First-principles data

formula; symmetry; functional; logarithmic volume derivative of the magnetic moment; hydrostatic bulk modulus [GPa]
Co7Ga3; C2/m; DFT-r2SCAN; 0.75; 183